When PdTiZn₂ in F-43m, #216 is calculated with r2SCAN, the real part of the relative permittivity at 633 nm is -1.4 and the ε_2 at 633 nm is 16.
We ran r2SCAN on Ag₂AuLa₃ in P4/mmm, #123 and found that its real part of the relative permittivity at 633 nm is -2.4 and its ε_2 at 633 nm is 14.
When BiGe₂Te₄ in Cmcm, #63 is calculated with r²SCAN+rVV10, the real part of the relative permittivity at 633 nm is -7.6 and the ε_2 at 633 nm is 39.
When CuPd₃Sc₄ in P4/mmm, #123 is calculated with r2SCAN, the real part of the relative permittivity at 633 nm is -4.9 and the ε_2 at 633 nm is 5.4.